Computed values

C11H24Cl6Al2Te2 (P-1)
functional: mBEEF
harmonic average of the effective mass of holes over crystal directions: 9.034 m_e

orthorhombic PtCo$_4$Ni$_3$ (Pmm2), (010) plane strained biaxially by -1%
functional: EAM (force field)
mean atomic volume: 11 Å3/atom

rhombohedral Sc$_3$FeO$_6$ (R-3)
functional: PBEsol+SOC
remark: not the ground state
largest local magnetic moment (spin contribution): 3.930 μ_B
largest single-atom μ$_{orb}$ (magnitude): 0.193 μ_B

rhombohedral MgAuCl$_3$ (R-3)
functional: PBEsol
CBM effective mass: 0.45 m_e